Computed values

With HSE06, we obtain for S on C's site next to Ti on Si's site in 4H-SiC (space group P63mc) (4H polytype, charge +1, spin 1/2, on the quasi-cubic site of C and the quasi-cubic site of Si, about Cs symmetry, nucleus: Si with 4 C at 1.84 to 1.94 Å, 2.7 Å from the atom with the most spin, mean of 2 alike) (remark: not fully relaxed) a net spin within the atom's Voronoi cell of 0.018 electrons, a net s-electron spin within the atom's projector augmented-wave sphere of 0.003 electrons, a p-orbital spin population in the atom's PAW sphere of -0.002 electrons and a d-projected spin magnetization within the atom's PAW sphere of 0.008 electrons.
With DD-PBE0 on HSE06 geometries, we obtain for substitutional Y on the Hf site in HfO$_{2}$ (space group Pca2$_{1}$) (charge +1, spin 1, about C1 symmetry, nucleus: Hf with 7 O at 2.02 to 2.18 Å, 2.18 Å from the atom with the most spin) (remark: a lower, rearranged state exists; the defect's images may have set the spin's place; the electron may be partly the host's own) a net spin within the atom's Voronoi cell of -0.023 electrons.